DFT results

At the PBEsol ΔSCF on r2SCAN+rVV10 geometries level, a surface Ge atom (bonded to 3 Ge, and to Al of the adsorbate; 0.3 Å below the adsorbate-free surface's top heavy atom) beside reacted AlEt3 (split into C4H10Al (on Ge) and C2H5 (on Ge)) on bare Ge(100) slab with p(2×2) dimer buckling (adsorption density 0.78 nm⁻²) (remark: its lab check passed, but had no case like this; a 3p hole stands in for the 3d one; other products may be lower) shows a Ge 3d5/2 core-level binding energy (CLBE, from the surface's pre-adsorption vacuum level, aligned to one measured peak) of 33.63 eV and a ΔBE(Ge 3d5/2) vs. the substrate peak of -0.20 eV.